DFT results

Compound	Space group	Functional	Result
SiO2	I-42d	r2SCAN meta-GGA	lowest optical phonon frequency 144 1/cm; spectral width with ε′ < 0 between 770 and 1250 cm⁻¹ 146 1/cm
V7SbO20	P4/n, No. 85	r²SCAN+rVV10	lowest optical phonon frequency 54 1/cm; ω_max(Γ) with LO–TO splitting 1047 1/cm
β-V2O5	P21/m	r²SCAN+rVV10	lowest optical phonon frequency 100 1/cm; ω_max(Γ) with LO–TO splitting 1123 1/cm
nickel(II) niobate	P4_2/mnm, No. 136	r²SCAN+U	lowest optical phonon frequency -101 1/cm
SrMnC2O6	R-3c, No. 167	r²SCAN+U	lowest optical phonon frequency 53 1/cm